Simulation summary

IrO4Ti [#65], neutral V_O center (next to 1 Ir and 2 Ti), 24-atom cell | PBEsol | density of states within about 0.4 eV of the Fermi level: 0.436 states/eV per atom
Ga3N4Ti [#221], neutral V_N center (next to 4 Ga and 2 Ti), 32-atom cell | PBE | density of states within about 0.4 eV of the Fermi level: 0.281 states/eV per atom
Ga4Sr [#139], Cd_Ga center (4-fold site), 2.78% Cd | optB88-vdW | density of states within about 0.4 eV of the Fermi level: 0.262 states/eV per atom
N2NbTa [#187] | vdW-DF-cx | density of states within about 0.4 eV of the Fermi level: 0.088 states/eV per atom
Ge2PbSi [#115], neutral V_Ge center, 32-atom cell | PBEsol | density of states within about 0.4 eV of the Fermi level: 0.297 states/eV per atom
CaIrSi3 [I4mm], As substituting for Si (5-fold site), 1 in 15 | optB88-vdW | density of states within about 0.4 eV of the Fermi level: 0.346 states/eV per atom
A15 SnV3, Pb_Sn center, 25% Pb | WC (remark: doubtful) | density of states within about 0.4 eV of the Fermi level: 1.228 states/eV per atom
C2N4Nb3Ta3 [#8], Si_C center (next to 4 Nb and 2 Ta), 16.7% Si | r2SCAN | density of states within about 0.4 eV of the Fermi level: 0.343 states/eV per atom